compound	symmetry	case	method	remark	result
an O vacancy holding one H in amorphous InGaZnO4 of low density (4.75 g/cm³)	-	mean over sites	r2SCAN	a learned potential made the glass; not checked against measurements; the RPA puts such levels lower in energy; some of its traps are shallow in r2SCAN, and may ionise in a larger cell	transition level (+/-) below Ec -0.53 eV; EC − ε(+1/-1) after any downhill hop in each charge state -0.65 eV
gas-phase negative ion formation via e⁻ + Ta(SiCl3)Cl4 → Ta(SiCl3)Cl3⁻ + Cl	-	-	PBE0-D3(BJ)//ωB97X-D3(BJ)	not checked against measurements	thermochemical threshold at 0 K 1.07 eV
gas-phase ion-pair formation e⁻ + As(vinyl)3 → As(vinyl)2⁺ + C2H3⁻ + e⁻	-	-	ωB97M-V//ωB97X-D3(BJ)	not checked against measurements	thermochemical threshold at 0 K 9.50 eV
Sn substituting for one Ir atom 4.6 Å beneath the stepped Ir(211) surface	-	-	RPBE on rescaled rev-vdW-DF2 geometries	the same calculation in rev-vdW-DF2 missed its lab check on pure metals	formation energy of substitutional Sn on the Ir site (relative to bulk solid α-Sn and Ir) 0.89 eV
C in place of one Co atom in the top plane of the ferromagnetic Co(0001) surface	-	structural relaxation displaces carbon from the site	RPBE on rescaled rev-vdW-DF2 geometries	the same calculation in rev-vdW-DF2 missed its lab check on pure metals	formation energy of substitutional C from gaseous CH4, yielding 2 H2(g) and ferromagnetic bulk Co 3.18 eV; solute segregation energy (zero at the corresponding site 4.0 Å deep, negative where this site is more stable) -0.59 eV
adsorbed acetic acid on the bare (0001) surface of titanium	-	coverage 0.84 per nm², reacted: split into C2H3O (on Ti) and OH (on Ti), 1 C-O bond opened	vdW-DF2	the same calculation in r2SCAN+rVV10 missed its lab check; other products may be lower	energy of reactive adsorption from the gas phase, negative for exothermic adsorption -5.66 eV
La2O3(0001) (hexagonal, hydroxylated, 10.0 OH/nm²)	-	surface O atom (bonded to 4 La; 3.4 Å below the adsorbate-free surface's top heavy atom) beside the adsorbed product of the step O-H* + MoO2Cl2 → O-MoO2Cl* + HCl, θ = 0.83 nm⁻²	PBEsol ΔSCF on r²SCAN+rVV10 geometries	its lab check passed, but had no case like this; one of several forms of this termination; the surface is metastable, as it has a lower form; the product may have lower forms; a little less sure, as it converged slowly	O 1s binding energy (referenced to the vacuum level of the adsorbate-free surface, calibrated to one measured line) 531.77 eV
vitreous Zr2Al2O7	-	reaction Zr-O + H2O → Zr-OH + H-O of one molecule with one Zr-O bond, for cleavage of one 2.18 Å bond selected for a low transition-state energy, where the attacked Zr has 6 O neighbors and the departing O has 3 Zr neighbors, with angles of 104° and 133° to the bond at that O	rev-vdW-DF2 on r²SCAN+rVV10 geometries	the same calculation in r2SCAN+rVV10 missed its lab check on reaction energies; a learned potential made the glass; other bonds change too; the search is unsure in glasses with a metal; the attacked bond doesn't fully break	overall reaction energy from the free gas molecule and guest-free glass to the product (negative if downhill) -0.24 eV
cubic yttria	Ia-3	substitutional Ti on the Y site, substitutional site 8a, coordination number 6 with O ligands, mean bond length at the site 2.28 Å	r2SCAN	the spin is unsure	number of unpaired electrons (q = +1) 0.0; number of unpaired electrons (q = 0) 1; number of unpaired electrons (q = -1) 2; m_loc(Ti), q = 0, PAW-sphere projection 0.88 Bohr magnetons; m_loc(Ti), q = -1, PAW-sphere projection 1.54 Bohr magnetons
gas-phase negative ion formation via e⁻ + RuH2F → RuH2⁻ + F	-	-	PBE0-D3(BJ)//ωB97X-D3(BJ)	not checked against measurements; a species has a lower, rearranged form	thermochemical threshold at 0 K 3.19 eV
α-cristobalite SiO2(101) with 4.9 single silanols per nm²	-	N atom (in C2H7NSi; bonded to 2 C and Si; accepting an H bond from O) of the adsorbed product of the step O-SiH(NMe2)2* + H → O-SiH(NMe2)* + HNMe2 (earlier: SiH(NMe2)3 binds at O-H and loses NMe2 as HNMe2), coverage 0.61 per nm²	HSE06 ΔSCF on r²SCAN+rVV10 geometries	not checked against measurements; the product may have lower forms	N 1s core-level shift relative to N bonded to 2 C and Si in gas-phase SiH(NMe2)3 1.05 eV
parallel WS2 bilayer whose stacking order changes from AbA BcB to AbA CaC as one layer slides over the other	-	+2% equibiaxial strain, bottom-up stacking notation, uppercase anions	r²SCAN+rVV10	not checked against measurements	strained lattice constant a (fixed at the isolated layer's value at this strain) 3.237 Å; shift in the vacuum electrostatic potential step, Δ(V_above − V_below) 118.1 mV; switchable 2D polarization (half the absolute change in out-of-plane dipole moment per unit area) 0.523 pC/m; interlayer binding energy 20.99 meV/Å^2; sliding energy barrier 14.93 meV per unit cell; area-normalised energy barrier to interlayer sliding 1.645 meV/Å^2
gas-phase dissociative electron attachment e⁻ + Ru(EtCp)(dmpd) → Ru(dmpd)⁻ + EtCp	-	dmpd: 2,4-dimethylpentadienyl	ωB97M-V//ωB97X-D3(BJ)	not checked against measurements	thermochemical threshold at 0 K 4.91 eV
HfO2:Ba,Mo (6.25 and 6.25 cat%, respectively) in the monoclinic P21/c phase	-	fully relaxed Hf28Ba2Mo2O64 supercell, one special quasi-random structure	r²SCAN+rVV10	not checked against measurements	shortest pseudocubic lattice parameter 5.157 Å; intermediate pseudocubic lattice parameter 5.171 Å; maximum pseudocubic lattice parameter 5.402 Å
amorphous HfO2 on amorphous In2O3	-	O atom (bonded to 1 H at 0.97 Å and 2 In at 2.17 to 2.18 Å; bonded to the added H; 5.6 Å into the amorphous In2O3 from the interface) at an O vacancy with added 2 H (charge +4; 2.1 Å into the amorphous In2O3 from the interface) in a stack	HSE06	one small model of the interface; the passivant doesn't stay bonded at the defect	IAO-derived net atomic charge q(O) in the ground state -0.72 e
isolated slab with 8 metal-atom layers built from bulk P21/c ZrO2 in the (-101) orientation	-	with 1 adsorbed HF per face in a 35 Å² surface unit cell	one-shot HSE06 on r²SCAN+rVV10 orbitals and geometries	not checked against measurements; sensitive to the arrangement of H; the k-mesh can miss a band edge	VBM depth below the mean vacuum level of the two faces 8.36 eV; mean of the top- and bottom-surface EAs 2.91 eV; calculated energy band gap (counting any surface states) 5.45 eV